(Zn, Ge)-codoped AlN in the rocksalt structure (8.33% and 8.33% of cation sites, respectively), no applied stress, one SQS realization with cell contents Al40Zn4Ge4N48 by r2SCAN+rVV10 (remark: this method missed its lab check) => energy relative to the wurtzite-type (B4) structure 395.3 meV per formula unit
(Li, Hf)-codoped GaN in the rocksalt structure (8.33% and 16.7% of cation sites, respectively), no applied stress, one SQS realization with cell contents Ga36Hf8Li4N48 by PBEsol (remark: the same calculation in r2SCAN+rVV10 missed its lab check) => energy relative to the wurtzite-type (B4) structure 434.6 meV per formula unit
layered hexagonal (held flat) AlN with Li on 8.33% of the cation sites and Si on 16.7% of the cation sites, stress-free, one quasi-random Al36Si8Li4N48 cell by HSE06 on r2SCAN+rVV10 geometries (remark: not checked against measurements) => energy relative to the wurtzite-type (B4) structure 254.6 meV per formula unit